Calculated properties

Within r²SCAN, Cs2B3ON3 (space group P321) is found to have a magnetic moment per atom of 0.00 μB per atom.
Within r²SCAN, orthorhombic AlW₂GeSi₂ (space group Aem2) is found to have a heat of formation of -0.16 eV per atom.
Within r²SCAN, the (10-12) surface of CoNi2Ga3 (space group P-3m1) (slab: large) is found to have an energy of hydrogen adsorption with the regularized-restored SCAN (r²SCAN) functional of -0.24 eV, an E_ads of CH₃ (r2SCAN) of 0.93 eV and an atomic hydrogen adsorption energy minus CH₃ adsorption energy from the r²SCAN meta-GGA of -1.16 eV.
a (101̄2)-oriented hexagonal tantalum(IV) carbide surface (space group P6₃/mmc) was studied in r²SCAN, where its vacuum work function equals 4.33 eV. Measurements on TaC (Fm-3m) find a work function of 3.8 eV.